| Compound | Space group | Functional | Result |
|---|---|---|---|
| Ti6N | P-31c | r²SCAN | density 4.65 g/cm³; energy above competing phases 11 meV/atom; cohesive energy 5.31 eV/atom; states at Fermi level 0.74 per eV per atom |
| CoFe$_{2}$NPt | P4/mmm | r²SCAN | density 11.19 g/cm³; energy above competing phases 22 meV/atom; cohesive energy 5.11 eV/atom; states at Fermi level 0.55 per eV per atom |
| ZnNi2O4 | Fd-3m | r²SCAN | density 6.00 g/cm³; energy above competing phases 15 meV/atom; cohesive energy 4.42 eV/atom; states at Fermi level 0.58 per eV per atom |
| BaZnBr4 | I41/a | r²SCAN+rVV10 | density 4.50 g/cm³; energy above competing phases 18 meV/atom; cohesive energy 3.41 eV/atom |
| ordered In$_{0.5}$Al$_{0.5}$P | Pmc2$_{1}$ | r²SCAN | density 3.68 g/cm³; energy above competing phases 11 meV/atom; cohesive energy 3.74 eV/atom |
| Tl3Bi2Mn2Cl13 | P1 | r²SCAN | density 4.33 g/cm³; energy above competing phases 35 meV/atom; cohesive energy 3.01 eV/atom |
| Cs3Cr2Cl9 | R3m | r²SCAN+U | density 3.31 g/cm³; energy above competing phases 7 meV/atom |
| Ba2RuO3(BO3) | R3m | r²SCAN | density 5.79 g/cm³; energy above competing phases 59 meV/atom; cohesive energy 5.72 eV/atom |
| GaSrZn | P$\bar{6}$m2 | r²SCAN | density 4.95 g/cm³; energy above competing phases 13 meV/atom; cohesive energy 2.45 eV/atom; states at Fermi level 0.60 per eV per atom |
| Ca$_{2}$N$_{3}$V | Cmc2$_{1}$ | GGA-PBE | density 3.14 g/cm³; energy above competing phases 37 meV/atom; cohesive energy 5.32 eV/atom |
| Cu$_{2}$O$_{4}$P | I$\bar{4}$2m | vdW-DF3-opt2 | density 4.45 g/cm³; states at Fermi level 0.297 per eV per atom |
| ClH$_{4}$OP | P1 | r²SCAN+D4 | density 1.53 g/cm³; energy above competing phases 126 meV/atom |
| Pd3Bi | Pmmn | r²SCAN | density 12.69 g/cm³; energy above competing phases -3 meV/atom; cohesive energy 3.88 eV/atom; states at Fermi level 0.49 per eV per atom |
| F$_{4}$FeFr | P$\bar{6}$2m | r²SCAN+U | density 5.36 g/cm³; energy above competing phases -26 meV/atom |
| VSe | P63/mmc | r²SCAN | density 5.86 g/cm³; energy above competing phases -111 meV/atom; cohesive energy 4.66 eV/atom |
| Ba$_{2}$Fe$_{5}$O$_{10}$ | R$\bar{3}$m | r²SCAN | density 5.36 g/cm³; energy above competing phases 110 meV/atom; cohesive energy 5.23 eV/atom |